Computed values

Within PBEsol, sodium indium scandium oxide (Na$_2$InScO$_4$) [P$\bar{3}$m1, #164] is found to have a calculated E$_g$^dir of 1.260 eV.

Within PBEsol, Pt4GeV [P-6m2] (-1.2% biaxial strain in the (0001) plane) is found to have a volume per atom of 14.6 A^3/atom.

When Mg0.5Zn0.5O (alloy) is measured, the band gap is 4.5 eV (film, metastable solid solution). Within LDA (VWN), ordered Mg$_{0.5}$Zn$_{0.5}$O [Cmmm, #65] is found to have a calculated electronic band gap of 1.91 eV.

Within PET-OMat-S (machine-learned potential), Co$_5$CuSn$_6$ intermetallic [P$\bar{3}$m1, #164] is found to have a c$_{44}$ of 66.94 GPa, a ν$_H$ of 0.336, an isotropic aggregate V$_P$ of 4.207 km/s, a shear sound speed (polycrystalline) of 2.091 km/s and a Debye temperature from elastic constants of 268.6 K.